We ran r2SCAN meta-GGA on orthorhombic CuTa₂O₆ (Pmmm, orthorhombic) and found that its electron density of states mass is 1.5 m_e, its effective density of conduction states at 300 K is 4.4e+19 per cm³, its distance to the next conduction band of its spin is 0.24 eV, its distance to the conduction bottom of the other spin is 0.08 eV, its hole mass is 3.4 m_e and its hole density of states mass is 1.9 m_e. We ran r2SCAN+rVV10 on NdUH2Br4 (P-6m2) and found that its electron density of states mass is 11 m_e, its effective density of conduction states at 300 K is 8.9e+20 per cm³, its distance to the next conduction band of its spin is 0.00 eV, its hole mass is 12 m_e, its hole density of states mass is 8.7 m_e and its effective density of valence states at 300 K is 6.5e+20 per cm³.